Relaxed structures from a DFT study of interstitial C in BiSbTe3 (P2/m)

They can include metastable forms and reference structures, such as a clean host or a free molecule. Learned potentials proposed many of the starting structures, and made any amorphous part.

A periodic cell (Bi20CSb20Te60, charge -2), relaxed in r2SCAN+rVV10:
101
Lattice="10.0357 4.3389 -10.3972 -2.5098 13.0166 10.3928 12.5419 4.3389 10.384" pbc="T T T"
Te 7.577 4.317 -6.67
Te 11.24 6.478 -6.635
Te 13.881 6.532 -3.778
Te 6.326 6.502 -3.749
Te 9.976 8.741 -3.701
Te 9.95 4.358 -3.633
Sb 8.815 6.507 -2.081
Bi 5.007 4.31 -2.019
Sb 16.271 6.474 -1.956
Bi 12.558 8.691 -2.043
Sb 8.731 10.818 -1.939
Te 3.798 2.106 -0.032
Te 11.296 6.526 -0.006
Te 15.035 8.639 0.017
Te 7.509 8.699 0.025
Te 11.264 10.828 0.014
Te 18.787 10.81 0.02
Te 15.018 12.874 0.001
Te 7.488 13 0.037
Te 11.155 15.113 0.003
Te 7.499 17.341 0.026
Te 7.513 4.535 0.065
Te 3.752 6.506 0.053
Sb 13.817 6.489 1.996
Sb 6.264 10.815 2.008
Sb 13.774 10.787 2.032
Sb 21.33 10.833 2.007
Bi 17.5 13.025 2.008
Sb 6.267 15.153 2.041
Bi 10.055 17.327 2.018
Bi 2.544 4.3 2.067
Bi 10.07 4.42 2.072
Bi 2.474 8.655 2.058
Bi 9.988 8.671 2.052
Bi 17.535 8.66 2.057
Bi 9.982 12.97 2.085
Sb 13.675 14.969 2.146
Sb 6.193 6.506 2.179
Te 12.689 17.314 3.574
Te 1.167 6.466 3.747
Te 12.58 8.588 3.711
Te 5.064 13.015 3.719
Te 20.083 13.005 3.687
Te 16.172 15.223 3.661
Te 5.058 4.393 3.755
Te 8.716 6.498 3.81
Te 16.23 6.478 3.778
Te 5.038 8.733 3.771
Te 8.655 10.801 3.799
Te 16.213 10.829 3.766
Te 12.485 12.768 3.847
Te 8.707 15.172 3.786
Te 3.814 6.523 6.638
Te 7.53 8.492 6.606
Te 3.821 10.788 6.583
Te 11.326 15.169 6.64
Te 7.443 4.275 6.711
Te 11.319 6.497 6.69
Te -0.1 8.682 6.727
Te 14.966 8.67 6.743
Te 11.326 10.809 6.702
Te 14.964 13.007 6.742
Te 18.853 15.176 6.663
Te 14.957 17.327 6.727
Te 7.357 13.061 6.915
Te 3.932 15.146 6.863
Bi 2.363 12.968 8.209
Sb 6.317 10.696 8.275
Bi 10.008 17.392 8.294
Bi 10.013 4.312 8.379
Sb 6.265 6.478 8.373
Bi 2.483 8.652 8.359
Bi 10.026 8.651 8.421
Sb -1.319 10.821 8.405
Bi 10.005 12.994 8.379
Bi 17.557 12.991 8.388
Sb 13.749 15.178 8.429
Bi 17.534 17.333 8.386
Sb 13.759 6.481 8.451
Sb 13.771 10.826 8.465
Sb 6.209 15.152 9.092
Te 4.585 12.251 10.196
Te 12.526 8.655 10.409
Te 8.704 10.855 10.396
Te 12.53 13 10.439
Te 16.28 15.161 10.414
Te 12.536 17.334 10.407
Te 16.282 19.502 10.422
Te 8.946 15.253 10.467
C 5.519 14.013 10.864
Sb 4.088 15.137 12.149
Bi 7.329 13.234 12.258
Sb 11.241 10.865 12.422
Bi 15.018 17.33 12.437
Sb 11.328 15.125 12.516
Te 10.081 13.001 14.085
Te 10.09 17.34 14.113
Te 13.783 15.172 14.22
Te 6.228 15.28 14.191
Te 8.762 15.146 17.041
Te 12.255 17.341 17.03

A periodic cell (Bi10CSb10Te30, charge -2), relaxed in r2SCAN+rVV10:
51
Lattice="-7.5259 8.6777 0.0044 5.0161 4.3389 10.3884 2.5098 8.6777 -10.3928" pbc="T T T"
Te -4.951 17.269 -10.344
Bi -2.484 13.003 -8.904
Sb 1.285 10.826 -8.371
Te -0.017 13.052 -6.883
Te -3.735 15.075 -6.754
Te 0.067 8.598 -6.671
Te 3.554 10.961 -6.467
Te -1.1 11.011 -3.851
Te -1.223 15.139 -3.776
Te -1.3 19.381 -3.849
Te 2.315 8.597 -3.685
Te 2.465 12.995 -3.7
Te -1.333 6.443 -3.633
Te -5.132 12.996 -3.64
Bi -2.402 8.825 -2.159
Bi 5.147 12.884 -2.156
Bi -2.556 17.327 -2.114
Sb -6.316 10.755 -1.951
Sb 1.266 10.809 -1.95
Bi -2.519 12.995 -2.01
Sb 1.22 15.01 -2.025
Sb 1.195 6.464 -1.896
Te 0.093 8.724 0.011
Te 3.763 10.785 -0.01
Te 3.757 14.938 -0.014
Te -0.205 17.197 0.016
Te -0.061 4.341 0.101
Te 3.713 6.464 0.051
Te -3.759 10.928 0.082
Te -0.034 12.946 0.056
Te -3.371 7.226 0.261
Sb 6.304 10.816 2.005
Bi 2.473 4.366 2.118
Sb -1.131 6.555 2.122
Bi 2.521 8.678 2.077
Sb -1.299 10.851 2.065
Bi 2.45 12.964 2.114
Sb -1.224 15.133 2.099
Bi -5.107 8.81 2.231
Te 5.146 8.66 3.747
Te 1.226 15.196 3.703
Te -2.441 8.676 3.803
Te 1.162 10.791 3.839
Te -2.454 12.911 3.791
Te 1.377 6.524 3.93
Te 3.887 6.427 6.644
Te -0.115 8.488 6.693
Te -0.059 12.923 6.864
Bi 2.257 8.648 8.582
Sb -1.051 10.477 8.659
C 0.669 9.869 9.88

A periodic cell (Bi10CSb10Te30, charge -2), relaxed in r2SCAN+rVV10 with forces of up to 0.11 eV/Å left:
51
Lattice="-7.5259 8.6777 0.0044 5.0161 4.3389 10.3884 2.5098 8.6777 -10.3928" pbc="T T T"
Sb 1.251 10.897 -8.392
Bi -2.474 12.987 -8.332
Te 0.101 8.64 -6.79
Te 0.037 12.848 -6.696
Te -3.915 15.083 -6.677
Te 3.732 10.877 -6.642
Te -1.202 6.517 -3.841
Te 2.444 8.689 -3.771
Te -1.283 10.81 -3.813
Te -5.128 12.936 -3.757
Te 2.458 13.06 -3.773
Te -1.311 15.055 -3.645
Sb 1.288 10.9 -2.162
Sb 1.215 6.475 -2.062
Bi -2.55 8.659 -2.085
Sb -6.357 10.86 -1.988
Bi -2.623 12.868 -1.997
Bi 5.129 13.005 -2.028
Sb 1.272 15.159 -2.004
Bi -2.503 17.347 -2.026
Te 0.079 8.666 -0.227
Te 0.079 13.117 -0.173
Te -0.017 4.37 -0.077
Te -3.883 10.823 -0.08
Te 3.726 10.874 -0.099
Te -3.778 15.163 -0.057
Te 3.787 15.218 -0.059
Te -3.794 6.476 -0.033
Te -7.453 8.64 -0.015
Te -0.006 17.308 -0.037
Sb -1.291 7.11 1.91
Sb -1.263 10.826 1.852
Sb 6.33 10.848 1.896
Bi 2.482 13.04 1.938
Sb -1.233 15.159 1.894
Bi 2.413 4.392 1.997
Bi 2.537 8.713 1.967
Bi -4.642 8.666 2.332
C -2.118 8.988 2.502
Te 5.093 8.642 3.603
Te 1.186 10.85 3.649
Te -2.453 12.86 3.605
Te 1.208 6.621 3.702
Te 1.148 15.122 3.709
Te -2.686 8.277 4.481
Te 3.786 6.484 6.546
Te -0.026 8.762 6.633
Te -3.729 10.865 6.624
Te -0.131 13.014 6.657
Bi 2.507 8.68 8.277
Sb -1.228 10.872 8.384

A periodic cell (Bi10CSb10Te30, charge -1, atomic moments summing to 0.6 μB), relaxed in r2SCAN+rVV10 with forces of up to 0.16 eV/Å left:
51
Lattice="-7.5259 8.6777 0.0044 5.0161 4.3389 10.3884 2.5098 8.6777 -10.3928" pbc="T T T"
Bi -2.525 12.824 -8.46
Sb 1.314 10.842 -8.436
Te 0.073 12.947 -6.762
Te 0.083 8.721 -6.737
Te 3.729 10.806 -6.699
Te -3.81 15.07 -6.709
Te -1.186 6.557 -3.791
Te -1.232 10.874 -3.785
Te 2.425 13.02 -3.793
Te -1.237 15.174 -3.803
Te 2.4 8.64 -3.732
Te -5.143 13.213 -3.599
Sb 1.242 10.833 -2.1
Bi 5.037 12.977 -2.132
Sb 1.23 15.16 -2.081
Bi -2.477 8.657 -2.024
Bi -2.523 13.059 -2.019
Bi -2.548 17.347 -2.043
Sb -6.314 10.842 -1.948
Sb 1.244 6.603 -1.85
Te 0.019 4.33 -0.054
Te -3.727 6.488 -0.073
Te 3.762 10.885 -0.071
Te 0.027 12.975 -0.054
Te 3.809 15.173 -0.147
Te -0.037 17.322 -0.072
Te 3.757 6.564 0.012
Te -0.008 8.751 0.004
Te -3.781 10.853 0.005
Bi 2.578 4.371 2.028
Sb -1.227 6.519 1.96
Bi -5.038 8.608 1.961
Bi 2.534 8.829 2.034
Sb -1.263 10.879 2.033
Sb 6.232 10.872 1.989
Bi 2.474 13.247 1.956
Sb -0.742 15.192 2.011
C 1.38 15.213 2.684
Te -2.426 8.614 3.647
Te 5.133 8.752 3.627
Te 1.246 6.567 3.718
Te 1.193 11.007 3.741
Te -2.437 12.925 3.691
Te 0.798 15.31 4.747
Te 3.849 6.512 6.561
Te -0.088 8.686 6.638
Te -3.715 10.79 6.572
Te -0.126 12.94 6.71
Bi 2.569 8.702 8.275
Sb -1.279 10.765 8.353
Te -2.484 13.021 10.293

A periodic cell (Bi10CSb10Te30, charge -1, atomic moments summing to 0.6 μB), relaxed in r2SCAN+rVV10 with forces of up to 0.11 eV/Å left:
51
Lattice="-7.5259 8.6777 0.0044 5.0161 4.3389 10.3884 2.5098 8.6777 -10.3928" pbc="T T T"
Sb 1.364 10.547 -8.439
Bi -2.421 13.049 -8.328
C 3.262 10.187 -7.559
Te 0.085 8.601 -6.671
Te 0.242 12.912 -6.737
Te -3.821 15.178 -6.606
Te -1.251 15.158 -3.794
Te -1.21 6.528 -3.718
Te 2.435 8.723 -3.676
Te -1.196 10.846 -3.747
Te -5.143 13.015 -3.651
Te 2.318 13.132 -3.626
Bi 4.978 13.005 -2.095
Bi -2.479 17.324 -2.07
Bi -2.513 8.694 -1.987
Sb -6.312 10.812 -1.981
Sb 1.243 10.818 -1.962
Bi -2.497 13.014 -2.037
Sb 1.207 6.452 -1.923
Sb 1.256 15.234 -1.887
Te 3.673 15.184 -0.096
Te -0.036 21.553 -0.124
Te 0.044 4.358 0.019
Te -3.697 6.48 -0.011
Te 0.015 8.695 0.014
Te -3.798 10.879 0.047
Te 3.788 10.88 -0.024
Te -0.02 13.033 0.018
Te -3.719 15.233 0.02
Te 0.044 17.421 0.041
Sb -1.264 6.506 2.025
Bi -5.251 8.717 1.955
Bi 2.51 8.76 2.025
Sb -1.286 10.839 2.003
Sb 6.297 10.763 2.018
Bi 2.501 13.027 2.026
Sb -1.164 15.22 1.977
Bi 2.576 4.487 2.123
Te -2.498 8.697 3.668
Te 5.112 8.653 3.717
Te -2.315 13.081 3.689
Te 1.251 6.653 3.783
Te 1.201 10.881 3.773
Te 1.265 15.209 3.772
Te 1.37 2.787 4.312
Te 3.816 6.506 6.616
Te -3.618 10.827 6.63
Te -0.06 8.626 6.688
Te -0.061 13.039 6.716
Bi 2.517 8.684 8.39
Sb -1.22 10.771 8.396

A periodic cell (Bi10CSb10Te30, charge +2), relaxed in r2SCAN+rVV10:
51
Lattice="-7.5259 8.6777 0.0044 5.0161 4.3389 10.3884 2.5098 8.6777 -10.3928" pbc="T T T"
Te 2.358 8.914 -10.114
Sb 1.215 10.865 -8.355
Bi -2.471 13.056 -8.219
Te 0.065 8.618 -6.684
Te 3.719 10.879 -6.659
Te -3.821 15.19 -6.573
Te 0.041 13.177 -6.515
Te -1.171 6.461 -3.792
Te -1.191 10.821 -3.759
Te -1.21 15.135 -3.786
Te 2.428 8.665 -3.671
Te 2.421 12.936 -3.732
Te -5.119 13.056 -3.683
Bi -2.488 8.6 -2.127
Bi -2.439 17.323 -2.112
Sb 1.257 6.507 -1.972
Sb -6.238 10.949 -1.96
Bi -2.508 12.991 -2.034
Bi 4.923 13.005 -2.048
Sb 1.224 14.968 -2.013
Sb 1.218 10.755 -1.945
Te -4.052 6.302 -0.348
Te 0.312 17.509 -0.319
Te -0.023 4.341 0.031
Te -0.036 8.682 -0.004
Te -3.784 10.824 -0.001
Te 3.777 10.819 0.007
Te -0.019 13.025 -0.011
Te 3.775 15.146 -0.043
Te -3.732 15.209 -0.033
Bi 2.517 4.358 1.941
Bi 2.492 8.711 2.017
Sb -1.227 10.806 1.979
Bi 2.511 12.999 1.972
Sb -1.228 15.198 2.041
Bi -5.1 8.72 2.085
Sb 6.257 10.891 2.051
Sb -1.24 6.516 2.212
Te -2.416 13.097 3.617
Te 5.068 8.653 3.718
Te -2.44 8.76 3.738
Te 1.192 10.842 3.734
Te 1.17 6.533 3.797
Te 1.241 15.173 3.765
Te -3.821 10.784 6.405
Te -0.013 13.158 6.547
Te 3.869 6.399 6.59
Te -0.055 8.637 6.941
Sb -1.725 11.564 8.206
Bi 2.682 8.544 8.285
C -0.648 9.76 8.734

A periodic cell (Bi10CSb10Te30, charge +4), relaxed in HSE06:
51
Lattice="-7.5259 8.6777 0.0044 5.0161 4.3389 10.3884 2.5098 8.6777 -10.3928" pbc="T T T"
Sb 1.339 11.035 -8.358
Bi -2.52 12.993 -8.291
Sb 1.803 7.248 -8.072
Te 0.086 13.06 -6.679
Te 0.063 8.809 -6.564
Te 3.712 10.89 -6.642
Te -3.534 15.217 -6.355
Te -1.307 15.106 -3.875
Te -1.223 6.474 -3.744
Te 2.388 8.642 -3.708
Te -1.184 10.782 -3.733
Te -5.13 12.962 -3.678
Te 2.435 13.123 -3.692
Bi -2.514 17.271 -2.153
Sb 1.148 10.738 -2.083
Bi 5.07 13.002 -2.061
Sb 1.203 6.491 -2.016
Bi -2.557 8.59 -2.005
Sb -6.26 10.875 -2.047
Bi -2.513 13.051 -2.017
Sb 1.376 15.166 -2.041
Te -0.014 8.684 -0.059
Te -0.009 4.324 0.029
Te -3.79 6.504 0.043
Te -3.773 10.819 0.02
Te -0.001 13.004 0.014
Te -3.764 15.145 -0.042
Te 3.666 15.192 -0.018
Te 0.029 0.035 0.058
Te 4.112 10.673 0.254
Te -0.286 17.509 0.268
C 5.745 9.885 1.485
Sb -1.267 14.987 1.908
Bi 2.519 4.373 2.03
Sb -1.259 6.528 2.014
Bi 2.305 8.629 2.034
Sb -1.228 10.878 2.019
Bi -4.809 8.794 2.055
Bi 2.486 13.008 2.059
Te 5.133 8.786 3.265
Te -2.344 8.676 3.734
Te -2.438 12.951 3.703
Te 1.176 15.111 3.713
Te 1.181 6.468 3.769
Te 1.172 10.824 3.751
Te -3.731 10.851 6.621
Te 3.802 6.509 6.662
Te -0.058 8.706 6.695
Te -0.105 12.989 6.7
Sb -1.251 10.835 8.315
Bi 2.541 8.682 8.385

A periodic cell (Bi10CSb10Te30, charge +3, net moment 1 μB), relaxed in HSE06:
51
Lattice="-7.5259 8.6777 0.0044 5.0161 4.3389 10.3884 2.5098 8.6777 -10.3928" pbc="T T T"
Te 2.467 8.708 -10.377
Bi -2.521 13.093 -8.36
Sb 1.241 10.877 -8.283
Te 0.09 8.695 -6.695
Te 0.08 13.042 -6.661
Te 3.722 10.837 -6.628
Te -3.839 15.216 -6.646
Te -1.223 10.813 -3.77
Te -1.156 6.538 -3.745
Te 2.424 8.692 -3.704
Te 2.354 12.95 -3.68
Te -5.173 13.066 -3.675
Te -1.254 15.141 -3.745
Bi -2.568 12.901 -2.124
Sb 1.287 6.595 -1.99
Bi -2.463 8.626 -2.039
Sb 1.231 10.755 -1.997
Bi 4.927 12.997 -2.018
Sb 1.053 14.911 -1.955
Bi -2.511 17.36 -2.015
Sb -6.478 11.082 -1.893
Te 0.004 4.308 -0.095
Te 0.024 13.042 -0.103
Te -3.761 6.531 0.022
Te 3.764 6.509 0.046
Te -0.003 8.659 -0.015
Te -3.763 10.841 0.001
Te 3.735 10.84 0.003
Te -0.024 17.347 0.027
Te 3.756 15.201 0.063
Bi 2.548 8.485 1.929
Bi 2.498 4.307 2.036
Bi -5.144 8.671 2
Sb -1.437 10.802 2.013
Sb 6.241 10.839 1.982
Bi 2.603 13.24 1.981
Sb -1.288 6.583 2.129
Sb -1.209 15.227 2.08
Te 1.217 6.459 3.748
Te 5.109 8.637 3.661
Te -2.463 8.689 3.716
Te 1.136 10.852 3.693
Te -2.446 12.961 3.691
Te 1.242 15.258 3.767
C 0.348 10.859 5.611
Te -0.05 9.05 6.545
Te -0.017 12.67 6.541
Te 3.752 6.559 6.689
Te -3.721 10.865 6.74
Bi 2.493 8.798 8.277
Sb -1.393 10.88 8.634

A periodic cell (Bi10CSb10Te30, charge +2), relaxed in HSE06 with forces of up to 0.10 eV/Å left:
51
Lattice="-7.5259 8.6777 0.0044 5.0161 4.3389 10.3884 2.5098 8.6777 -10.3928" pbc="T T T"
Sb 1.281 10.985 -8.383
Bi -2.57 12.987 -8.321
Te 3.732 10.858 -6.653
Te 0.071 13.053 -6.725
Te 0.06 8.773 -6.501
Te -3.645 15.25 -6.519
Te -1.202 6.464 -3.754
Te -4.951 13.278 -3.817
Te -1.139 15.204 -3.751
Te 2.424 8.742 -3.718
Te -1.176 10.833 -3.712
Te 2.436 13.115 -3.645
Sb 1.283 6.463 -2.115
Sb 1.172 10.771 -2.054
Sb -6.227 10.859 -2.07
Bi -2.5 17.304 -2.1
Bi -2.515 8.608 -2.003
Bi 5.106 13.038 -2.012
Bi -2.537 13.066 -2.017
Sb 1.283 15.159 -2.029
Te -7.307 8.975 -0.255
Te 0.026 4.323 -0.014
Te -3.778 6.494 0.018
Te -0.018 8.703 -0.029
Te -3.728 10.874 -0.033
Te 0.04 13.014 0.034
Te -3.759 15.17 -0.026
Te 3.763 15.189 0.064
Te 4.083 10.634 0.346
Te -0.332 17.494 0.343
C 5.652 9.732 1.667
Sb -1.313 14.925 1.947
Bi 2.486 4.336 2.033
Sb -1.268 6.501 1.975
Bi -4.9 8.745 2.018
Sb -1.229 10.817 1.957
Bi 2.283 8.568 2.083
Bi 2.521 13.001 2.111
Sb 6.692 11.569 2.151
Te 5.015 8.562 3.389
Te -2.374 8.653 3.669
Te -2.456 12.903 3.7
Te 1.176 15.128 3.742
Te 1.128 6.414 3.792
Te 1.167 10.81 3.762
Te 3.793 6.482 6.668
Te -0.075 8.703 6.724
Te -3.716 10.88 6.655
Te -0.092 12.943 6.711
Bi 2.513 8.66 8.39
Sb -1.268 10.887 8.368

A periodic cell (Bi10CSb10Te30, charge +1, net moment 1 μB), relaxed in HSE06 with forces of up to 0.17 eV/Å left:
51
Lattice="-7.5259 8.6777 0.0044 5.0161 4.3389 10.3884 2.5098 8.6777 -10.3928" pbc="T T T"
Te 2.359 8.969 -10.148
Sb 1.23 10.908 -8.389
Bi -2.453 13.096 -8.289
Te 0.088 8.594 -6.719
Te 3.693 10.942 -6.659
Te -0.014 13.228 -6.573
Te -3.823 15.228 -6.626
Te 2.451 12.811 -3.792
Te -1.232 15.14 -3.754
Te -1.223 6.499 -3.679
Te 2.394 8.645 -3.659
Te -1.208 10.855 -3.713
Te -5.125 13.081 -3.64
Sb 1.217 14.795 -2.104
Bi -2.429 17.343 -2.065
Sb 1.255 6.525 -1.984
Bi -2.498 8.669 -1.993
Sb 1.213 10.735 -1.972
Bi -2.523 13.008 -1.989
Bi 4.926 13.031 -2.002
Sb -6.282 10.961 -1.928
Te 0.339 17.355 -0.505
Te -3.812 6.595 0.042
Te -0.029 8.718 0.043
Te 3.77 10.837 -0.001
Te -3.783 10.888 0.036
Te -0.024 12.993 0.003
Te -3.732 15.247 -0.026
Te 3.719 15.197 0.014
Te -0.05 4.366 0.071
Bi 2.458 4.405 2.024
Sb -1.242 10.843 2.002
Bi 2.502 13.015 1.992
Sb -1.369 6.582 2.093
Bi -5.062 8.743 2.05
Bi 2.473 8.705 2.051
Sb 6.265 10.907 2.059
Sb -1.225 15.213 2.066
Te -2.39 13.156 3.639
Te 5.09 8.676 3.7
Te -2.461 8.78 3.728
Te 1.185 10.862 3.728
Te 1.151 6.549 3.757
Te 1.255 15.196 3.751
Te -3.763 10.959 6.616
Te 3.825 6.543 6.73
Te -0.057 8.319 6.724
Te -0.033 13.174 6.66
C -0.934 9.369 8.288
Bi 2.54 8.645 8.404
Sb -1.47 11.391 8.392

A periodic cell (Bi10CSb10Te30), relaxed in HSE06:
51
Lattice="-7.5259 8.6777 0.0044 5.0161 4.3389 10.3884 2.5098 8.6777 -10.3928" pbc="T T T"
Bi -2.309 12.894 -8.489
Sb 1.503 10.155 -8.088
C 1.507 8.067 -7.353
Te 0.089 13.118 -6.736
Te -4.227 15.727 -6.616
Te -0.056 8.782 -6.03
Te 2.509 12.937 -3.798
Te -1.233 6.444 -3.691
Te 2.393 8.737 -3.652
Te -1.207 10.949 -3.709
Te -1.23 15.214 -3.75
Te -5.069 13.112 -3.638
Bi 5.086 12.953 -2.19
Sb 1.272 10.851 -2.063
Bi -2.456 17.342 -2.061
Bi -2.473 8.681 -2.027
Sb -6.266 10.855 -2.031
Bi -2.475 13.091 -1.969
Sb 1.287 15.16 -2.033
Sb 1.204 6.429 -1.909
Te 0.11 17.197 -0.239
Te 0.018 4.34 -0.042
Te -3.733 6.52 -0.023
Te 3.767 6.593 -0.009
Te 0.021 8.761 -0.022
Te -3.735 10.903 -0.022
Te 3.77 10.961 0.033
Te 0.051 13.079 0.072
Te 3.715 15.163 0.077
Sb 6.295 10.716 1.668
Bi -4.912 8.746 1.943
Sb -1.199 15.204 1.914
Bi 2.495 4.401 1.973
Sb -1.252 6.491 2.028
Bi 2.472 8.728 2.029
Sb -1.223 10.892 1.951
Bi 2.522 13.028 2.22
Te -2.401 8.692 3.637
Te 5.132 8.811 3.561
Te -2.416 13.078 3.606
Te 1.209 6.519 3.726
Te 1.211 15.268 3.726
Te 1.368 2.178 3.77
Te 1.156 10.836 3.784
Te 3.846 6.545 6.612
Te -3.628 10.852 6.595
Te -0.049 8.643 6.664
Te -0.053 13.056 6.699
Sb -1.196 10.819 8.348
Bi 2.518 8.634 8.362
Te -2.385 13.011 10.186

A periodic cell (Bi10CSb10Te30, charge -1, net moment 1 μB), relaxed in HSE06:
51
Lattice="-7.5259 8.6777 0.0044 5.0161 4.3389 10.3884 2.5098 8.6777 -10.3928" pbc="T T T"
C 2.432 8.742 -9.001
Sb 1.433 10.586 -8.284
Bi -2.46 13.024 -8.325
Te 0.023 13.128 -6.605
Te 0.028 8.706 -6.491
Te 3.756 10.938 -6.479
Te -3.722 15.163 -6.524
Te -1.191 6.472 -3.688
Te -1.231 10.85 -3.682
Te 2.229 13.004 -3.727
Te -5.028 13.209 -3.714
Te 2.422 8.705 -3.592
Te -1.167 15.212 -3.645
Bi 4.876 12.98 -2.194
Sb -6.196 10.954 -2.092
Bi -2.506 8.652 -2.015
Bi -2.521 12.997 -1.976
Bi -2.473 17.349 -1.98
Sb 1.253 6.502 -1.94
Sb 1.226 10.847 -1.883
Sb 1.251 15.156 -1.906
Te 0.046 4.215 -0.016
Te -3.83 6.504 0.009
Te 3.765 6.518 0.044
Te -0.007 8.682 0.012
Te -3.803 10.84 0.003
Te 3.786 10.908 0.028
Te 0.024 13.021 0.027
Te 3.833 15.119 0.04
Te 0.039 17.401 -0.014
Bi 2.494 4.372 2.043
Sb -1.264 10.795 2.045
Sb -1.31 6.503 2.133
Bi -5.321 8.74 2.112
Bi 2.556 8.712 2.06
Sb 6.462 11.258 2.133
Bi 2.462 13.016 2.055
Sb -1.272 15.269 2.119
Te 1.18 6.512 3.734
Te -2.387 8.671 3.715
Te -2.418 12.986 3.685
Te 5.043 8.56 3.763
Te 1.195 10.838 3.761
Te 1.203 15.2 3.79
Te 3.793 6.516 6.645
Te -3.705 10.778 6.627
Te 0.016 8.5 6.668
Te -0.055 12.986 6.68
Sb -1.169 10.631 8.314
Bi 2.522 8.637 8.426
Te -2.46 12.981 9.701

A periodic cell (Bi10CSb10Te30, charge -2), relaxed in HSE06:
51
Lattice="-7.5259 8.6777 0.0044 5.0161 4.3389 10.3884 2.5098 8.6777 -10.3928" pbc="T T T"
C 2.438 8.718 -8.99
Sb 1.426 10.547 -8.291
Bi -2.433 13.025 -8.338
Te 0.014 13.142 -6.609
Te 0.021 8.684 -6.504
Te 3.752 10.944 -6.481
Te -3.723 15.144 -6.524
Te -1.199 6.467 -3.676
Te -1.226 10.839 -3.668
Te 2.238 12.994 -3.69
Te -5.033 13.221 -3.714
Te 2.42 8.72 -3.589
Te -1.173 15.23 -3.636
Bi 4.918 12.982 -2.177
Sb -6.198 10.984 -2.078
Bi -2.517 8.655 -1.989
Bi -2.517 13 -1.98
Bi -2.465 17.348 -1.976
Sb 1.243 6.506 -1.928
Sb 1.234 10.847 -1.876
Sb 1.249 15.153 -1.906
Te 0.047 4.244 -0.022
Te -3.829 6.505 0.006
Te 3.763 6.517 0.041
Te -0.006 8.676 0.019
Te -3.793 10.836 -0.008
Te 3.785 10.916 0.042
Te 0.016 13.026 0.024
Te 3.821 15.115 0.033
Te 0.028 17.409 -0.007
Bi 2.479 4.361 2.031
Sb -1.263 10.793 2.04
Bi 2.463 13.014 2.036
Sb -1.314 6.499 2.129
Bi -5.354 8.727 2.116
Bi 2.554 8.709 2.058
Sb 6.47 11.235 2.121
Sb -1.266 15.278 2.103
Te 1.183 6.491 3.72
Te -2.365 8.68 3.707
Te -2.414 12.991 3.664
Te 5.04 8.559 3.758
Te 1.198 10.844 3.757
Te 1.203 15.213 3.773
Te -3.705 10.769 6.623
Te 3.802 6.519 6.652
Te 0.015 8.488 6.665
Te -0.055 13.003 6.706
Sb -1.182 10.642 8.313
Bi 2.495 8.631 8.421
Te -2.434 13.002 9.695

A periodic cell (Bi10CSb10Te30, charge +2, net moment 2 μB), relaxed in HSE06 with forces of up to 0.15 eV/Å left:
51
Lattice="-7.5259 8.6777 0.0044 5.0161 4.3389 10.3884 2.5098 8.6777 -10.3928" pbc="T T T"
Bi -2.496 13.065 -8.262
Sb 1.334 10.853 -8.203
Te 0.144 8.613 -6.724
Te 3.716 10.883 -6.624
Te 0.132 13.052 -6.624
Te -3.825 15.214 -6.639
Te 2.54 12.885 -3.903
Te -1.367 15.198 -3.887
Te -1.136 6.569 -3.746
Te 2.471 8.641 -3.65
Te -1.178 10.82 -3.732
Te -5.131 13.025 -3.641
Sb 0.813 14.4 -2.237
Bi 5.027 13.027 -2.07
Bi -2.482 8.666 -2.008
Sb 1.242 10.67 -2.002
Bi -2.604 12.931 -2.02
Bi -2.454 17.388 -2.006
Sb 1.27 6.482 -1.911
Sb -6.266 10.843 -1.928
C 1.824 16.165 -1.516
Te 3.455 15.353 -0.272
Te 0.252 17.27 -0.126
Te -0.013 0.051 0.028
Te 0.054 4.355 0.047
Te 0.045 8.714 -0.01
Te -3.731 10.869 0.03
Te 3.814 10.858 -0.019
Te -3.715 15.196 0.021
Te -3.72 6.548 0.082
Te -0.091 12.854 0.169
Sb 6.305 10.721 1.893
Bi 2.531 4.402 2.024
Bi -5.001 8.631 2.024
Bi 2.513 8.686 2.019
Sb -1.225 6.528 2.122
Sb -1.229 10.87 2.117
Bi 2.494 13.022 2.076
Sb -1.213 15.171 2.077
Te 5.136 8.672 3.662
Te -2.396 13.04 3.724
Te 1.254 6.559 3.78
Te -2.451 8.605 3.772
Te 1.255 10.861 3.776
Te 1.247 15.179 3.784
Te 3.881 6.543 6.668
Te -3.64 10.893 6.725
Te -0.054 13.066 6.754
Te -0.081 8.624 7.119
Bi 2.726 8.74 8.356
Sb -1.237 11.02 8.548

A periodic cell (Bi10CSb10Te30, charge +2), relaxed in HSE06 with forces of up to 0.13 eV/Å left:
51
Lattice="-7.5259 8.6777 0.0044 5.0161 4.3389 10.3884 2.5098 8.6777 -10.3928" pbc="T T T"
Bi -2.498 13.054 -8.274
Sb 1.38 10.898 -8.246
Te 0.114 8.58 -6.73
Te 3.748 10.849 -6.627
Te 0.113 12.942 -6.636
Te -3.849 15.145 -6.627
Te 2.482 12.939 -3.888
Te -1.096 6.597 -3.755
Te -1.353 15.109 -3.831
Te -1.195 10.83 -3.698
Te 2.457 8.64 -3.624
Te -5.13 13.032 -3.619
Bi 5.019 13.025 -2.114
Sb 0.859 14.453 -2.131
Bi -2.464 8.673 -2.006
Sb 1.245 10.697 -1.968
Bi -2.608 12.95 -1.975
Bi -2.44 17.39 -2.036
Sb 1.278 6.5 -1.906
Sb -6.271 10.876 -1.91
C 1.887 16.297 -1.634
Te 3.452 15.39 -0.345
Te 0.359 17.218 -0.308
Te 0.06 4.304 0.047
Te 0.011 8.698 0.034
Te 3.794 10.852 -0.042
Te 7.514 13.006 -0.016
Te -3.718 15.199 0.027
Te -3.736 6.516 0.065
Te -3.767 10.806 0.093
Te -0.189 12.731 0.307
Bi 2.531 4.401 2.029
Bi -4.952 8.617 2.048
Bi 2.526 8.706 2.028
Sb 6.284 10.891 2.039
Bi 2.434 13.004 2.031
Sb -1.277 10.849 2.123
Sb -1.221 15.158 2.071
Sb -1.253 6.541 2.172
Te 5.116 8.664 3.688
Te -2.396 13.096 3.714
Te 1.234 6.559 3.784
Te 1.264 10.88 3.755
Te 1.236 15.153 3.767
Te -2.548 8.396 3.865
Te 3.893 6.543 6.656
Te -3.653 10.887 6.676
Te -0.021 13.113 6.726
Te 0.026 8.775 7.024
Bi 2.753 8.776 8.319
Sb -1.17 11.105 8.492
